Within transition-state theory on PBEsol with r2SCAN+rVV10's prefactor, a single Ru adatom on one layer of pseudomorphic Au on Ru(0001) (remark: not checked against measurements; the added element's arrangement is assumed; only a scale, as the barrier is under 3 kT) is found to have a single-path hopping rate in the most favourable direction at 25 °C of 2.4e+11 s⁻¹, a single-path hopping rate in the most favourable direction at 100 °C of 3.8e+11 s⁻¹, a single-path hopping rate in the most favourable direction at 250 °C of 6.5e+11 s⁻¹ and a single-path hopping rate in the most favourable direction at 400 °C of 8.6e+11 s⁻¹.